DFT results

monoclinic AsPSe₈Ti₂ (C2/m) was studied in LDA, where its DOS within ~0.4 eV of E_F equals 0.424 states/eV per atom. BiSbAs2 (R3m) was studied in optB86b-vdW, where its DOS within ~0.4 eV of E_F equals 0.196 states/eV per atom. Within r²SCAN, a neutral Mo-on-Pd antisite in Ti2MoPd (Fm-3m) (32-atom cell) is found to have a DOS within ~0.4 eV of E_F of 0.686 states/eV per atom. Within r2SCAN+rVV10, a neutral Ti-on-Al antisite in TiCoAl (Cmcm) (36-atom cell) is found to have a DOS within ~0.4 eV of E_F of 0.750 states/eV per atom. Within HSE12s, Ag replacing Ir (AgIr) in D019 Ir₃W (1 out of 18) is found to have a DOS within ~0.4 eV of E_F of 0.466 states/eV per atom. monoclinic Ag₈Au₂In (C2/m) was studied in HISS, where its DOS within ~0.4 eV of E_F equals 0.219 states/eV per atom. Within LDA, tetragonal CuGe₂Ta (P4/nmm) is found to have a DOS within ~0.4 eV of E_F of 0.275 states/eV per atom. tetragonal GeMg₂Rh₄Sn (P4/mmm) was studied in PBEsol, where its DOS within ~0.4 eV of E_F equals 0.397 states/eV per atom. Ti3PtSe6 (R-3) was studied in r2SCAN-L (remark: doubtful: the average over energy may be far from the value at the Fermi level itself, and can even change the other way), where its DOS within ~0.4 eV of E_F equals 0.555 states/eV per atom. orthorhombic Ag₁₂AuSn₃ (Amm2) was studied in HISS, where its DOS within ~0.4 eV of E_F equals 0.240 states/eV per atom. Within PBEsol, Pb replacing Mg (PbMg) (5-fold site) in tetragonal Mg₅Si₃ (I4/mcm) (1 out of 40) is found to have a DOS within ~0.4 eV of E_F of 0.341 states/eV per atom. Within HSE06, YZnIn2 (P4/mmm) is found to have a DOS within ~0.4 eV of E_F of 0.296 states/eV per atom. Within HSE12s, vanadium replacing Sn in cubic SnTa₃ (Pm3̄n) (1 out of 8) is found to have a DOS within ~0.4 eV of E_F of 0.761 states/eV per atom. Within PBEsol, a neutral Se-on-Sn antisite defect (SeSn) (next to 5 S and 1 Se) in monoclinic S₇SeSn₂W₂ (Cm) (36 atoms per supercell) is found to have a DOS within ~0.4 eV of E_F of 0.363 states/eV per atom. Within HSE06, IrCuO4 (I41md) is found to have a DOS within ~0.4 eV of E_F of 0.247 states/eV per atom. Within r2SCAN+SOC, HfZrNbN2 (R3m) is found to have a DOS within ~0.4 eV of E_F of 0.343 states/eV per atom.